Relaxed structures from a DFT study of interstitial H near the interface of amorphous HfO2 on amorphous Al2O3

They can include metastable forms and reference structures, such as a clean host or a free molecule. Learned potentials proposed many of the starting structures, and made any amorphous part.

A periodic cell (Al52HHf40O158, charge -1), relaxed in r2SCAN:
251
Lattice="11 0 0 0 11 0 0 0 23.3476" pbc="T T T"
O 0.766 4.531 0.121
Al 3.346 7.163 0.055
Hf 0.067 6.575 0.234
Hf 1.211 9.525 0.346
Hf 4.675 2.301 0.44
O 2.39 0.192 0.473
O 9.678 3.098 0.497
O 3.774 5.436 0.55
O 7.132 7.291 0.561
Hf 8.179 1.854 0.83
Hf 4.551 10.01 1.04
O 10.051 8.214 1.146
Hf 8.078 8.959 1.141
O 1.737 7.628 1.194
O 4.439 7.764 1.404
O 8.542 10.973 1.421
O 7.482 4.982 1.537
O 0.959 1.948 1.635
O 4.326 1.089 1.942
Hf 5.396 5.731 1.871
O 6.302 9.751 1.901
O 5.045 3.699 2.011
O 10.231 5.655 1.984
Hf 0.108 3.78 2.135
O 0.744 9.969 2.292
O 3.272 9.863 2.559
Hf 2.257 0.683 2.703
O 7.164 1.833 2.667
O 1.686 4.414 3.046
Hf 2.995 7.911 3.108
Hf 10.71 8.341 3.123
O 8.44 9.013 3.202
Hf 8.486 5.277 3.259
O 9.595 3.497 3.495
O 4.044 6.166 3.458
O 6.691 6.468 3.493
Hf 7.274 10.938 3.46
Hf 5.283 2.322 3.617
O 1.242 7.216 3.714
O 3.386 1.72 4.096
O 9.489 6.926 4.177
O 1.168 0.863 4.415
O 7.188 4.078 4.371
O 8.945 0.641 4.535
Hf 2.662 5.052 4.646
O 4.546 4.005 4.82
Hf 7.589 7.937 4.791
O 3.301 8.609 4.923
O 10.799 9.167 4.936
Hf 8.411 2.586 5.071
O 6.477 1.723 5.33
O 6.772 9.854 5.273
Hf 10.68 0.097 5.447
Hf 5.771 5.575 5.515
O 1.905 3.446 5.585
O 5.754 7.619 5.708
O 7.768 6.128 5.852
Hf 2.516 1.509 6.022
O 1.355 5.99 6.018
Hf 4.719 9.344 6.028
O 4.186 0.326 6.143
H 4.418 3.402 6.123
O 10.051 5.017 6.09
Hf 10.547 7.136 6.071
O 10.329 2.119 6.227
O 8.794 8.469 6.304
O 3.849 5.893 6.414
O 1.386 10.962 6.781
O 4.308 2.898 7.022
O 8.142 3.168 6.98
Hf 0.624 4.096 7.015
Hf 5.691 1.261 7.241
O 0.94 8.195 7.283
O 6.247 4.986 7.439
Hf 7.876 9.841 7.402
O 9.872 10.633 7.38
Hf 8.428 5.098 7.488
O 7.718 0.823 7.608
Hf 2.579 6.955 7.596
O 1.601 2.377 7.833
O 3.716 8.706 7.8
O 5.832 10.161 7.785
O 9.739 6.775 7.894
Hf 9.432 1.797 8.096
Hf 0.614 9.926 8.332
O 1.548 5.335 8.375
O 10.105 3.821 8.459
O 3.897 0.855 8.728
Hf 4.953 4.156 8.727
O 6.003 2.415 8.942
O 8.291 9.158 9.227
O 4.15 5.978 9.324
O 10.966 0.799 9.37
Hf 4.268 9.949 9.396
O 8.314 5.479 9.538
Hf 2.219 1.692 9.613
O 3.201 3.559 9.651
O 2.107 10.351 9.698
Hf 9.405 7.34 9.816
O 2.215 7.339 9.943
O 10.953 8.7 9.895
O 8.859 2.208 10.009
O 5.754 8.477 10.031
Hf 2.179 5.261 10.273
Hf 9.571 4.078 10.518
O 5.814 10.958 10.473
O 0.797 3.816 10.563
O 5.615 4.035 10.793
Hf 5.573 1.901 10.871
Hf 4.498 7.197 10.916
O 10.5 6.066 10.996
Hf 7.256 9.611 10.992
Hf 10.18 0.873 11.285
O 3.694 1.576 11.282
Hf 1.495 8.91 11.329
O 3.602 9.01 11.25
O 8.369 7.891 11.468
O 1.266 1.47 11.589
O 8.238 0.281 11.737
O 3.188 5.952 12.02
O 6.122 6.53 12.035
O 10.154 2.73 12.118
O 8.234 4.462 12.053
Al 6.508 4.794 12.062
O 10.958 10.128 12.089
Al 0.857 3.207 12.229
Al 2.713 1.237 12.742
O 6.449 2.093 12.688
Al 10.72 6.299 12.753
O 1.096 7.471 12.82
Al 7.478 7.369 12.954
O 6.83 9.121 12.959
O 0.609 4.8 13.112
O 2.103 10.478 13.21
Al 8.1 1.336 13.306
O 2.215 2.936 13.372
O 9.048 6.372 13.558
Al 2.708 6.621 13.627
O 4.217 0.666 13.666
O 9.801 0.739 13.672
O 6.562 4.615 13.849
Al 0.316 10.675 13.858
Al 8.353 4.555 13.963
O 3.517 8.206 13.989
Al 5.608 1.56 14.19
O 8.608 2.816 14.285
Al 3.549 10.03 14.252
O 7.004 0.483 14.511
O 4.346 5.886 14.491
Al 6.816 9.715 14.635
Al 1.498 4.098 14.682
O 6.733 7.331 14.724
O 0.845 1.206 14.882
Al 10.197 2.12 14.903
Al 4.877 7.552 15.014
Al 5.367 4.633 15.122
O 1.921 5.85 15.078
O 10.812 9.637 15.202
O 10.812 3.81 15.348
O 5.16 9.513 15.275
O 5.207 2.832 15.369
O 8.212 9.186 15.594
O 8.405 5.212 15.778
O 3.025 10.786 15.78
Al 8.197 7.305 15.863
Al 2.171 1.338 16.04
O 2.382 3.2 15.99
O 9.97 7.082 16.197
O 9.623 1.211 16.312
Al 9.306 10.413 16.341
Al 10.227 5.186 16.429
Al 0.048 8.458 16.498
O 4.312 7.381 16.686
Al 2.245 6.259 16.815
O 5.841 4.901 16.872
Al 4.342 10.304 16.981
Al 5.488 2.419 17.136
O 5.263 0.752 17.246
O 1.619 7.929 17.152
Al 7.628 4.66 17.317
O 7.233 2.851 17.352
O 0.698 5.516 17.36
O 7.365 7.183 17.473
Al 8.495 1.65 17.561
O 10.335 9.698 17.625
O 8.002 10.97 17.607
O 2.466 1.548 17.747
Al 2.527 3.389 17.781
Al 5.624 7.643 17.812
O 9.557 4.37 17.912
O 3.182 5.188 17.888
O 5.547 9.364 18.024
O 2.978 10.073 18.209
O 4.394 3.174 18.396
Al 4.894 4.993 18.448
Al 2.128 8.662 18.688
Al 6.905 10.23 18.73
O 1.149 3.556 18.941
Al 0.138 5.07 19.041
O 9.133 2.052 19.124
O 7.608 5.134 19.055
O 5.322 6.597 19.169
Al 10.687 10.377 19.234
Al 2.692 0.509 19.255
Al 8.024 6.967 19.26
O 9.755 6.852 19.478
O 7.683 8.842 19.523
O 0.857 0.629 19.551
Al 8.805 3.841 19.572
O 0.677 8.986 19.656
O 1.134 6.258 19.975
O 3.065 7.937 19.962
O 6.708 0.441 20.083
Al 0.992 2.309 20.181
O 2.748 2.008 20.272
O 5.351 4.441 20.251
Al 3.978 3.222 20.393
O 9.442 10.779 20.386
Al 8.272 1.288 20.532
O 10.245 4.248 20.53
Al 0.013 7.559 20.451
O 3.78 10.658 20.558
O 7.819 3.049 20.837
Al 2.707 6.329 20.798
Al 5.734 6.089 20.974
O 7.291 6.959 20.997
O 2.99 4.549 21.121
Al 7.276 8.696 21.245
Al 3.998 8.899 21.167
Al 5.3 0.306 21.269
O 5.064 2.248 21.425
O 5.69 9.379 21.5
Al 6.387 3.482 21.663
O 4.348 6.97 21.723
O 0.467 2.435 21.881
O 0.081 8.095 22.15
Al 9.527 10.639 22.148
O 8.494 1.045 22.297
Al 10.372 3.895 22.345
O 6.391 5.097 22.399
O 1.977 6.377 22.447
O 8.402 9.309 22.449
O 9.454 5.562 22.702
O 3.182 8.966 22.822
O 0.084 10.958 22.849
Al 2.518 4.578 22.9
O 5.205 0.385 23.049
Al 1.325 1.563 23.244
O 2.815 2.815 23.209
O 6.625 2.719 23.309
Al 7.779 5.774 23.284

A periodic cell (Al52HHf40O158, net moment 1 μB), relaxed in r2SCAN:
251
Lattice="11 0 0 0 11 0 0 0 23.3476" pbc="T T T"
Al 3.315 7.166 0.009
O 0.758 4.52 0.143
Hf 0.056 6.559 0.243
Hf 1.204 9.506 0.335
O 2.427 0.174 0.526
Hf 4.7 2.314 0.452
O 9.674 3.085 0.507
O 3.765 5.456 0.52
O 7.132 7.269 0.636
Hf 8.17 1.85 0.811
Hf 4.532 9.999 0.957
Hf 8.081 8.957 1.1
O 1.756 7.608 1.157
O 10.069 8.236 1.156
O 4.436 7.835 1.311
O 8.604 10.994 1.475
O 7.487 4.979 1.59
O 0.99 1.935 1.675
Hf 5.365 5.828 1.837
O 6.324 9.838 1.803
O 4.406 1.171 2.014
O 5.069 3.773 1.969
O 10.195 5.646 2.017
Hf 0.063 3.762 2.137
O 0.911 9.842 2.357
O 7.056 1.777 2.611
O 3.458 9.947 2.633
Hf 2.354 0.725 2.757
O 1.647 4.396 3.014
Hf 2.913 8.011 3.044
Hf 10.693 8.312 3.149
O 8.452 9.041 3.172
Hf 8.435 5.259 3.334
O 3.91 6.286 3.3
Hf 7.379 10.911 3.383
O 9.536 3.476 3.526
O 6.596 6.458 3.498
Hf 5.279 2.646 3.678
O 1.216 7.141 3.684
O 3.476 1.832 4.142
O 9.426 6.955 4.175
O 1.252 0.857 4.436
O 7.074 3.972 4.353
O 8.972 0.56 4.484
O 4.479 4.246 4.625
Hf 2.55 5.199 4.563
Hf 7.462 7.945 4.721
O 6.359 9.749 4.729
O 3.203 8.555 4.925
O 10.783 9.145 4.964
O 6.461 1.533 5.125
Hf 8.387 2.503 5.058
Hf 10.774 0.098 5.484
O 1.909 3.543 5.57
Hf 5.732 5.561 5.594
O 7.755 6.048 5.745
O 5.773 7.587 5.861
O 1.267 6.061 6.049
Hf 4.62 9.26 6.027
O 4.165 0.23 6.067
Hf 2.645 1.641 6.106
O 10.017 5.06 6.13
Hf 10.455 7.166 6.094
O 10.274 2.081 6.188
O 8.59 8.597 6.213
O 3.762 6.039 6.344
O 1.407 0.021 6.838
O 8.073 3.155 6.919
O 4.342 2.729 6.963
Hf 0.619 4.123 7.013
Hf 5.641 1.201 7.185
H 3.663 4.862 7.226
O 0.848 8.223 7.32
O 9.888 10.619 7.41
O 7.72 0.798 7.496
O 6.233 5.001 7.482
Hf 8.389 5.09 7.495
Hf 7.911 9.815 7.582
Hf 2.444 7.009 7.673
O 5.871 10.08 7.692
O 1.595 2.432 7.834
O 3.655 8.698 7.838
O 9.547 6.906 7.87
Hf 9.404 1.79 8.087
O 10.045 3.8 8.424
O 1.457 5.341 8.405
Hf 0.621 9.962 8.379
Hf 4.87 4.022 8.649
O 3.843 0.753 8.659
O 5.981 2.307 8.928
O 10.98 0.822 9.371
O 4.138 5.897 9.366
O 8.373 9.237 9.377
Hf 4.264 9.904 9.431
O 8.341 5.462 9.548
Hf 2.216 1.652 9.609
O 3.168 3.505 9.7
O 2.103 10.333 9.767
O 2.159 7.312 9.879
Hf 9.404 7.324 9.876
O 10.954 8.691 9.921
O 8.84 2.173 10
O 5.79 8.438 10.025
Hf 2.184 5.239 10.282
O 5.834 10.921 10.434
Hf 9.57 4.048 10.525
O 0.764 3.815 10.568
O 5.617 3.965 10.811
Hf 5.612 1.876 10.883
Hf 4.57 7.114 10.906
O 10.493 6.053 11.023
Hf 7.239 9.601 11.077
O 3.722 1.489 11.24
O 3.615 8.921 11.229
Hf 10.184 0.841 11.299
Hf 1.499 8.875 11.341
O 8.358 7.861 11.506
O 1.283 1.456 11.58
O 8.237 0.267 11.777
O 3.175 5.97 12.009
O 10.158 2.691 12.117
O 8.25 4.425 12.069
Al 6.516 4.719 12.08
O 6.149 6.468 12.053
O 10.977 10.115 12.106
Al 0.864 3.181 12.226
Al 2.742 1.212 12.721
O 6.479 2.077 12.711
Al 10.727 6.27 12.78
O 1.093 7.45 12.838
Al 7.481 7.319 12.993
O 6.817 9.082 13.01
O 0.618 4.77 13.118
O 2.125 10.464 13.218
Al 8.121 1.323 13.341
O 2.239 2.914 13.359
O 4.254 0.64 13.641
O 9.055 6.336 13.581
Al 2.715 6.619 13.63
O 9.82 0.721 13.691
O 6.574 4.569 13.875
Al 0.338 10.664 13.875
Al 8.365 4.53 13.99
O 3.531 8.197 14.002
Al 5.626 1.543 14.2
O 8.632 2.797 14.313
Al 3.573 10.021 14.26
O 7.017 0.466 14.541
O 4.36 5.856 14.481
Al 1.515 4.091 14.679
Al 6.824 9.702 14.676
O 6.739 7.289 14.752
O 0.866 1.198 14.89
Al 10.223 2.107 14.923
Al 4.882 7.521 15.021
Al 5.368 4.6 15.139
O 1.938 5.843 15.077
O 10.824 9.626 15.214
O 5.168 9.493 15.307
O 5.215 2.785 15.41
O 10.833 3.798 15.36
O 8.223 9.165 15.617
O 8.421 5.191 15.804
O 3.077 10.823 15.778
Al 8.204 7.286 15.888
Al 2.194 1.352 16.038
O 2.407 3.205 15.988
O 9.978 7.066 16.213
O 9.657 1.201 16.335
Al 10.25 5.177 16.441
Al 9.319 10.403 16.354
Al 0.053 8.442 16.505
O 4.288 7.33 16.685
Al 2.288 6.261 16.813
O 5.845 4.888 16.884
Al 4.34 10.303 17.003
Al 5.511 2.386 17.178
O 1.622 7.92 17.153
Al 7.63 4.661 17.335
O 5.317 0.71 17.375
O 7.252 2.847 17.371
O 0.735 5.499 17.354
O 7.354 7.168 17.483
Al 8.52 1.65 17.57
O 10.342 9.682 17.637
O 8.012 10.973 17.607
O 2.497 1.556 17.747
Al 2.539 3.394 17.781
Al 5.606 7.616 17.808
O 9.594 4.383 17.947
O 3.196 5.175 17.91
O 5.511 9.328 18.028
O 2.953 10.075 18.198
O 4.415 3.164 18.424
Al 4.909 4.98 18.463
Al 2.115 8.661 18.685
Al 6.844 10.274 18.686
O 1.171 3.539 18.952
Al 0.166 5.042 19.027
O 9.139 2.057 19.141
O 7.617 5.134 19.073
Al 2.692 0.512 19.248
O 5.324 6.587 19.178
Al 10.692 10.376 19.236
Al 8.002 6.992 19.269
O 0.859 0.634 19.547
O 9.721 6.906 19.509
O 7.632 8.882 19.504
Al 8.822 3.849 19.59
O 0.685 8.995 19.682
O 3.068 7.925 19.938
O 1.117 6.262 19.957
O 6.706 0.443 20.095
Al 1.003 2.302 20.201
O 2.756 1.992 20.294
O 5.361 4.448 20.279
Al 3.982 3.215 20.389
O 9.454 10.787 20.398
Al 8.269 1.288 20.536
O 10.271 4.243 20.547
Al 0.005 7.563 20.458
O 3.796 10.653 20.531
Al 2.693 6.317 20.77
O 7.845 3.056 20.869
Al 5.731 6.106 20.987
O 7.27 6.999 21.006
O 2.986 4.54 21.115
Al 3.989 8.9 21.137
Al 7.253 8.74 21.218
Al 5.29 0.331 21.261
O 5.078 2.257 21.419
Al 6.39 3.508 21.65
O 5.667 9.392 21.567
O 4.33 6.98 21.715
O 0.483 2.42 21.91
Al 9.546 10.64 22.145
O 0.074 8.096 22.169
O 8.477 1.022 22.313
Al 10.381 3.881 22.348
O 6.397 5.119 22.421
O 1.945 6.357 22.419
O 8.397 9.319 22.445
O 9.448 5.553 22.723
O 3.118 8.977 22.769
Al 2.511 4.575 22.893
O 0.084 10.963 22.895
O 5.184 0.424 23.041
O 2.832 2.814 23.232
Al 1.357 1.561 23.282
O 6.628 2.749 23.305
Al 7.786 5.746 23.336

A periodic cell (Al52HHf40O158, net moment 1 μB), relaxed in r2SCAN:
251
Lattice="11 0 0 0 11 0 0 0 23.3476" pbc="T T T"
Al 3.35 7.149 0.034
O 0.766 4.525 0.13
Hf 0.073 6.566 0.221
Hf 4.686 2.312 0.425
Hf 1.198 9.506 0.355
O 2.404 0.174 0.508
O 9.682 3.104 0.502
O 3.781 5.428 0.543
O 7.158 7.29 0.591
Hf 8.185 1.861 0.804
Hf 4.541 10.005 0.968
O 10.102 8.251 1.141
Hf 8.104 8.962 1.117
O 1.755 7.613 1.199
O 4.452 7.763 1.376
O 8.571 10.994 1.448
O 7.494 4.997 1.57
O 0.972 1.94 1.659
O 6.312 9.796 1.82
Hf 5.407 5.755 1.858
O 4.377 1.121 1.952
O 5.058 3.725 2.017
O 10.249 5.697 2.016
Hf 0.091 3.781 2.134
O 0.844 9.891 2.348
O 7.159 1.845 2.639
O 3.393 9.893 2.59
Hf 2.287 0.677 2.73
O 1.676 4.392 3.029
Hf 3.027 7.93 3.067
Hf 10.765 8.229 3.123
O 8.449 9.011 3.169
Hf 8.459 5.282 3.319
Hf 7.325 10.927 3.379
O 9.574 3.513 3.518
O 4.042 6.171 3.451
O 6.649 6.493 3.495
Hf 5.31 2.387 3.595
O 1.325 7.098 3.709
O 3.43 1.735 4.106
O 9.479 6.946 4.193
O 1.186 0.862 4.426
O 7.119 4.043 4.351
O 8.934 0.597 4.52
Hf 2.538 5.183 4.618
Hf 7.526 7.971 4.749
O 4.484 4.021 4.817
O 3.298 8.573 4.908
O 10.83 9.115 4.924
O 6.517 9.809 4.949
Hf 8.396 2.555 5.061
O 6.457 1.678 5.269
Hf 10.701 0.063 5.451
O 1.891 3.511 5.569
Hf 5.749 5.617 5.557
H 4.357 3.54 5.744
O 7.765 6.106 5.787
O 5.778 7.615 5.847
O 4.159 0.29 6.109
Hf 2.535 1.562 6.05
O 10.032 5.066 6.133
O 1.296 6.044 6.054
Hf 10.491 7.182 6.119
Hf 4.67 9.315 6.05
O 10.292 2.093 6.195
O 8.686 8.581 6.245
O 3.805 5.892 6.413
O 1.383 10.983 6.794
O 8.111 3.177 6.944
O 4.299 2.863 6.981
Hf 0.613 4.114 7.022
Hf 5.647 1.264 7.207
O 0.907 8.206 7.322
O 6.24 5.013 7.444
O 9.88 10.63 7.396
Hf 8.401 5.107 7.494
Hf 7.893 9.839 7.534
O 7.709 0.824 7.56
Hf 2.549 6.955 7.645
O 5.851 10.143 7.732
O 1.582 2.4 7.824
O 3.692 8.704 7.829
O 9.603 6.884 7.893
Hf 9.418 1.799 8.085
O 10.069 3.817 8.442
O 1.507 5.33 8.394
Hf 0.621 9.942 8.363
Hf 4.879 4.093 8.637
O 3.866 0.825 8.69
O 5.981 2.404 8.917
O 4.114 5.945 9.285
O 8.343 9.231 9.327
O 10.971 0.815 9.37
Hf 4.266 9.948 9.417
O 8.327 5.478 9.546
Hf 2.202 1.681 9.612
O 3.174 3.542 9.662
O 2.107 10.354 9.73
O 2.202 7.324 9.93
Hf 9.404 7.338 9.87
O 10.959 8.696 9.916
O 8.843 2.192 9.999
O 5.768 8.475 10.019
Hf 2.163 5.25 10.292
O 5.825 10.968 10.441
Hf 9.559 4.06 10.521
O 0.775 3.802 10.559
O 5.597 4.026 10.775
Hf 5.575 1.92 10.867
Hf 4.515 7.162 10.875
O 10.505 6.057 11.007
Hf 7.231 9.623 11.052
O 3.614 8.977 11.235
Hf 10.174 0.858 11.292
O 3.696 1.544 11.258
Hf 1.499 8.901 11.348
O 8.355 7.89 11.494
O 1.264 1.461 11.587
O 8.23 0.283 11.762
O 8.227 4.447 12.048
O 3.195 5.958 12.008
O 6.12 6.516 12.026
O 10.146 2.714 12.117
Al 6.497 4.774 12.052
O 10.96 10.124 12.098
Al 0.852 3.192 12.228
Al 2.72 1.228 12.732
O 6.448 2.097 12.686
Al 10.725 6.286 12.768
O 1.099 7.46 12.824
Al 7.463 7.349 12.974
O 6.808 9.111 12.989
O 0.617 4.787 13.105
O 2.109 10.468 13.205
Al 8.103 1.343 13.32
O 2.224 2.928 13.361
O 9.047 6.353 13.559
Al 2.725 6.618 13.627
O 4.226 0.659 13.652
O 9.804 0.738 13.679
O 6.559 4.607 13.846
Al 0.321 10.676 13.865
Al 8.349 4.552 13.967
O 3.521 8.208 13.994
Al 5.606 1.563 14.187
O 8.612 2.818 14.293
Al 3.555 10.029 14.255
O 7.002 0.49 14.519
O 4.349 5.882 14.485
Al 1.506 4.097 14.677
O 6.733 7.311 14.736
Al 6.815 9.725 14.658
O 0.853 1.208 14.879
Al 10.204 2.121 14.908
Al 4.878 7.548 15.018
Al 5.368 4.628 15.124
O 1.927 5.849 15.072
O 10.814 9.636 15.205
O 10.82 3.81 15.346
O 5.161 9.511 15.292
O 5.207 2.823 15.38
O 8.213 9.183 15.601
O 8.408 5.208 15.786
O 3.041 10.803 15.777
Al 8.198 7.302 15.873
Al 2.178 1.347 16.037
O 2.391 3.205 15.986
O 9.973 7.079 16.198
O 9.637 1.212 16.317
Al 9.314 10.413 16.341
Al 10.235 5.186 16.429
Al 0.051 8.454 16.498
O 4.304 7.364 16.688
Al 2.261 6.262 16.809
O 5.842 4.902 16.874
Al 4.343 10.309 16.986
Al 5.496 2.414 17.147
O 1.621 7.928 17.15
O 5.279 0.745 17.293
Al 7.628 4.665 17.322
O 7.239 2.855 17.356
O 0.714 5.511 17.354
O 7.362 7.183 17.478
Al 8.502 1.655 17.558
O 10.338 9.694 17.626
O 8.007 10.975 17.603
O 2.477 1.556 17.745
Al 2.53 3.396 17.777
Al 5.619 7.639 17.81
O 9.574 4.381 17.924
O 3.187 5.188 17.895
O 5.535 9.357 18.027
O 2.972 10.076 18.203
O 4.403 3.178 18.41
Al 4.9 4.997 18.449
Al 2.128 8.663 18.684
Al 6.888 10.247 18.71
O 1.162 3.553 18.948
Al 0.15 5.061 19.031
O 9.132 2.06 19.125
O 7.612 5.139 19.061
Al 2.694 0.513 19.247
O 5.324 6.6 19.175
Al 10.694 10.381 19.226
Al 8.018 6.98 19.262
O 0.862 0.634 19.549
O 9.744 6.876 19.489
O 7.663 8.861 19.52
Al 8.813 3.849 19.575
O 0.684 8.993 19.661
O 1.128 6.258 19.972
O 3.066 7.933 19.957
O 6.71 0.443 20.085
Al 1.003 2.307 20.188
O 2.757 2.001 20.282
O 5.361 4.45 20.265
Al 3.984 3.223 20.38
Al 0.014 7.565 20.445
O 9.453 10.789 20.382
Al 8.273 1.293 20.526
O 10.257 4.249 20.536
O 3.789 10.653 20.548
Al 2.703 6.323 20.785
O 7.836 3.057 20.854
Al 5.738 6.101 20.978
O 7.289 6.978 21.005
O 2.993 4.545 21.12
Al 7.271 8.717 21.237
Al 3.997 8.899 21.155
Al 5.297 0.322 21.253
O 5.074 2.26 21.419
O 5.683 9.386 21.545
Al 6.391 3.504 21.649
O 4.346 6.974 21.724
O 0.474 2.425 21.893
Al 9.546 10.645 22.133
O 0.094 8.096 22.152
O 8.492 1.038 22.297
Al 10.382 3.888 22.338
O 6.396 5.113 22.417
O 1.974 6.366 22.442
O 8.416 9.318 22.441
O 9.46 5.56 22.715
O 3.164 8.962 22.814
Al 2.519 4.57 22.896
O 0.085 10.962 22.88
O 5.189 0.417 23.03
O 2.818 2.806 23.217
Al 1.334 1.554 23.264
O 6.626 2.745 23.308
Al 7.791 5.768 23.304
